Computed values

compound	space group	system	method	result
La4Au3Ga	Pmm2	-	PBEsol	formation energy per atom -0.71 eV/atom
Na2Mn3Cl8 (sodium manganese chloride)	R-3m	collinear up-up-down state	AM05	net spin moment 0.38 Bohr magnetons per atom